Q: What does r2SCAN with HSE06 band edges give for Ti on Al's site in Al4TiO8 (C2/m) (site 4i at 0.24 0 0.63, in the growth that favours it most) (remark: further charges may be stable; Its formation energy is below zero at every Fermi level, so either the crystal takes up this defect in bulk, or a competing phase that would limit it isn't listed)?
A: The formation energy with the Fermi level at midgap is -1.58 eV.

Q: What does r2SCAN with HSE06 band edges give for interstitial Ba in BaMgO2 (Cmcm) (in the growth that favours it most) (remark: further charges may be stable)?
A: The formation energy with the Fermi level at midgap is 2.55 eV.

Q: What does r2SCAN with HSE06 band edges give for the Nb_{Zr} defect in triclinic La4Zr3O12 (P1) (site 1a at 0.72 0.41 0.88, in the growth that favours it most)?
A: The formation energy with the Fermi level at midgap is -0.74 eV.

Q: What does r2SCAN with HSE06 band edges give for the Ni_{Cd} defect in rhombohedral ordered Hg0.5Cd0.5O (R-3m) (in equilibrium with the phases into which the crystal would decompose)?
A: The formation energy with the Fermi level at midgap is 0.47 eV.

Q: What does r2SCAN with HSE06 band edges give for vanadium incorporated on the molybdenum sublattice in triclinic Y2MoO3(SeO3)3 (P-1) (in the growth that favours it most)?
A: The formation energy with the Fermi level at midgap is 0.54 eV.

Q: What does r2SCAN+rVV10 with HSE06 band edges give for the O_{F} defect in monoclinic In2GaF5 (C2/c) (site 4e at 0 0.84 0.25, in the growth that favours it most)?
A: The formation energy with the Fermi level at midgap is 0.38 eV.

Q: What does r2SCAN with HSE06 band edges give for Eu on Sm's site in RbSmO2 (R-3m) (in the growth that favours it most)?
A: The formation energy with the Fermi level at midgap is 0.01 eV.

Q: What does r2SCAN+rVV10 with HSE06 band edges give for the H_{i} defect in hexagonal Ba3Sr3Sb2N2 (P63/mmc) (in the growth that favours it most)?
A: The formation energy with the Fermi level at midgap is 0.17 eV.

Q: What does r2SCAN with HSE06 band edges give for La on Ba's site in hexagonal BaTiO3 (P63/mmc) (site 2b at 0 0 0.25, in the growth that favours it most) (remark: further charges may be stable; The perfect crystal gains by a distortion that a defect or a carrier set off in another calculation, so it is probably unstable at 0 K, and these numbers are for the undistorted form)?
A: The formation energy with the Fermi level at midgap is -1.20 eV.

Task: estimate the r2SCAN with HSE06 band edges result for the v_{S} defect in monoclinic La5O2NS4 (C2/m) (site 4i at 0.34 0 0.76, in the growth that favours it most) (remark: further charges may be stable).
Answer: formation energy with the Fermi level at midgap 0.11 eV

Task: estimate the r2SCAN with HSE06 band edges result for the Ag_{Ti} defect in monoclinic Ag2Ti4O9 (C2/m) (site 4i at 0.3 0 0.61, in equilibrium with the phases into which the crystal would decompose) (remark: further charges may be stable).
Answer: formation energy with the Fermi level at midgap -0.86 eV

Task: estimate the r2SCAN with HSE06 band edges result for the Sb_{Ge} defect in γ-magnesium orthogermanate (in the growth that favours it most).
Answer: formation energy with the Fermi level at midgap 0.34 eV

Task: estimate the r2SCAN with HSE06 band edges result for La on Ba's site in Ba2ScSbO6 (Fm-3m) (in the growth that favours it most) (remark: further charges may be stable).
Answer: formation energy with the Fermi level at midgap 0.00 eV

Q: What does r2SCAN with HSE06 band edges give for the Zn_{Ga} defect in corundum-type gallium sesquioxide (in the growth that favours it most)?
A: The formation energy with the Fermi level at midgap is 1.34 eV.

Task: estimate the r2SCAN with HSE06 band edges result for the v_{Li} defect in orthorhombic lithium metatantalate (Pnma) (in the growth that favours it most) (remark: further charges may be stable).
Answer: formation energy with the Fermi level at midgap 0.91 eV

Q: What does r2SCAN with HSE06 band edges give for the As_{Si} defect in rhombohedral C3S (R3m) (site 3a at 0 0 0.44, in the growth that favours it most) (remark: further charges may be stable; The perfect crystal gains by a distortion that a defect or a carrier set off in another calculation, so it is probably unstable at 0 K, and these numbers are for the undistorted form)?
A: The formation energy with the Fermi level at midgap is 0.39 eV.

Q: What does r2SCAN with HSE06 band edges give for the Mg_{Ga} defect in monoclinic ordered In0.125Ga0.875N (Cm) (site 2a at 0.09 0 0.67, in equilibrium with the phases into which the crystal would decompose) (remark: further charges may be stable)?
A: The formation energy with the Fermi level at midgap is 0.61 eV.

Task: estimate the r2SCAN with HSE06 band edges result for Fe on Mg's site in BaMgF4 (Cmc21) (in the growth that favours it most).
Answer: formation energy with the Fermi level at midgap -0.25 eV

Task: estimate the r2SCAN with HSE06 band edges result for Ta on Zr's site in Zr(PO4)F (C2/c) (in the growth that favours it most).
Answer: formation energy with the Fermi level at midgap 0.12 eV

Task: estimate the r2SCAN with HSE06 band edges result for the Mn_{Ge} defect in titanite-type CaGe2O5 (C2/c) (site 4e at 0 0.69 0.25, in the growth that favours it most).
Answer: formation energy with the Fermi level at midgap 1.53 eV

Q: What does r2SCAN with HSE06 band edges give for the Zr_{Ce} defect in ceria (ceric oxide) (in the growth that favours it most)?
A: The formation energy with the Fermi level at midgap is 0.61 eV.

Q: What does r2SCAN with HSE06 band edges give for the F_{i} defect in rhombohedral thorium nitride fluoride (R-3m) (in the growth that favours it most)?
A: The formation energy with the Fermi level at midgap is 0.92 eV.

Task: estimate the r2SCAN with HSE06 band edges result for Hf on Y's site in monoclinic Y2O3 (C2/m) (site 4i at 0.47 0 0.19, in the growth that favours it most).
Answer: formation energy with the Fermi level at midgap -1.32 eV

Q: What does r2SCAN with HSE06 band edges give for the Sc_{i} defect in zircon-type scandium orthovanadate (in the growth that favours it most) (remark: further charges may be stable)?
A: The formation energy with the Fermi level at midgap is 0.74 eV.

Q: What does r2SCAN with HSE06 band edges give for Si on V's site in AgMgVO4 (Pnma) (in equilibrium with the phases into which the crystal would decompose) (remark: further charges may be stable)?
A: The formation energy with the Fermi level at midgap is 0.39 eV.

Task: estimate the r2SCAN with HSE06 band edges result for Ta on Mo's site in Ag2Mo2O7 (P-1) (site 2i at 0.24 0.73 0.04, in equilibrium with the phases into which the crystal would decompose).
Answer: formation energy with the Fermi level at midgap 0.76 eV

Task: estimate the r2SCAN with HSE06 band edges result for the Pb_{Bi} defect in sillenite bismuth silicon oxide (in the growth that favours it most) (remark: further charges may be stable).
Answer: formation energy with the Fermi level at midgap 0.19 eV

Task: estimate the r2SCAN with HSE06 band edges result for the Sn_{i} defect in LiNbO3-type magnesium metastannate (in the growth that favours it most) (remark: further charges may be stable).
Answer: formation energy with the Fermi level at midgap -0.06 eV

Task: estimate the r2SCAN with HSE06 band edges result for interstitial Ge in CaGeO3 perovskite (Pnma) (in the growth that favours it most) (remark: further charges may be stable).
Answer: formation energy with the Fermi level at midgap 3.62 eV

Task: estimate the r2SCAN with HSE06 band edges result for the Sb_{Ge} defect in BaAl2Ge2O8 feldspar (site 8f at 0.08 0.37 0.52, in the growth that favours it most).
Answer: formation energy with the Fermi level at midgap 1.20 eV

Q: What does r2SCAN with HSE06 band edges give for the K_{i} defect in monoclinic KZr(HPO4)(PO4) (P2/c) (in the growth that favours it most) (remark: further charges may be stable)?
A: The formation energy with the Fermi level at midgap is 0.61 eV.

Task: estimate the r2SCAN with HSE06 band edges result for the Mg_{Sc} defect in monoclinic ordered Sc0.125Al0.875N (Cm) (in the growth that favours it most) (remark: further charges may be stable).
Answer: formation energy with the Fermi level at midgap -0.56 eV